Computed values

With HSE06, we obtain for Al2Sn2Se3S (Fmm2) a formation enthalpy of -0.69 eV atom⁻¹.

With revTPSS, we obtain for ordered Ba0.5Ca0.5AuP (No. 164) (remark: doubtful: it includes the strain energy of another functional's geometry) a formation enthalpy of -0.87 eV atom⁻¹.

With LDA, we obtain for Sn2Si (No. 74) (remark: doubtful: it includes the strain energy of another functional's geometry) a formation enthalpy of 0.11 eV atom⁻¹.

With PBEsol, we obtain for SrRh2P2 (No. 154) a formation enthalpy of -1.04 eV atom⁻¹.

With LDA, we obtain for Ta2MoVC4 (No. 25) a formation enthalpy of -0.20 eV atom⁻¹.

Calculations on ordered Cd0.75Mg0.25Se0.25Te0.75 (No. 25) with PET-OMAD-S (machine-learned potential) yield a formation enthalpy of -0.53 eV atom⁻¹.

With HSE06, we obtain for ZnCd2HgS4 (P-42m) a formation enthalpy of -0.69 eV atom⁻¹.

Calculations on W4NiGaC2 (No. 187) with r2SCAN+rVV10 yield a formation enthalpy of 0.15 eV atom⁻¹.

With PET-OMat-S (machine-learned potential), we obtain for BaCaCuAl (No. 160) a formation enthalpy of -0.12 eV atom⁻¹.

Calculations on CsAuZnTe2 (No. 67) with HSE06 yield a formation enthalpy of -0.72 eV atom⁻¹.

Calculations on SrZn2Ge2 (No. 12) with r2SCAN yield a formation enthalpy of -0.42 eV atom⁻¹.

With LDA, we obtain for CoNiCuSn2 (No. 156) a formation enthalpy of -0.05 eV atom⁻¹.

Calculations on AgZn2AlSe4 (No. 121) with PET-MAD-S 1.6 (machine-learned potential) yield a formation enthalpy of -0.80 eV atom⁻¹.

Calculations on Cd3HgZn2Te6 (No. 8) with WC (remark: doubtful: it includes the strain energy of another functional's geometry) yield a formation enthalpy of -0.33 eV atom⁻¹.

With r2SCAN, we obtain for Ba3ZrAl2O9 (No. 164) a formation enthalpy of -3.01 eV atom⁻¹.

With optB88-vdW, we obtain for V2NSb (P63/mmc) a formation enthalpy of -0.58 eV atom⁻¹.